Fe$_3$Mn$_2$Si$_3$ (Ibam, #72) by DFT (PBE) => magnetic moment 1.16 μB/atom
BiFeO$_6$PbTi (Imm2, #44), -1% equibiaxial strain in (100) by MACE-MPA-0 (machine-learned potential) => energy relative to the unstrained cell 1.513 meV/atom, mean in-plane stress, positive in tension -1.705 GPa
monoclinic CoGe, +2.4% biaxial strain parallel to (001), zero out-of-plane strain by DFT (PBEsol) => mean distance to the nearest neighbour 2.399 Å, shortest distance from Ge to its first shell of neighbours 2.389 Å, longest distance from Ge to its first shell of neighbours 2.560 Å
Pd2HgSe3 (P-3m1) by PET-OMat-S (machine-learned potential) => lowest optical phonon at the zone centre (negative if imaginary) 50.71 cm⁻¹
N$_4$Ti$_3$Zr (Cmmm, #65), +3% axial strain in the [100] direction by r2SCAN meta-GGA => volume 10.4 Å³/atom
Sc3Al2N5 (C2/m), -4.5% biaxial strain in the (100) plane, other dimensions held by DFT (PBEsol) => energy relative to the unstrained cell 79.87 meV/atom, mean in-plane stress, positive in tension -30.84 GPa
CeO$_2$ (P4$_2$/mnm, #136) by DFT (PBEsol) => energy relative to the anatase structure -35.23 meV/atom
Hg$_2$Te$_3$Zn (C2, #5) by PET-OMat-S (machine-learned potential) => volume 31.8 Å³/atom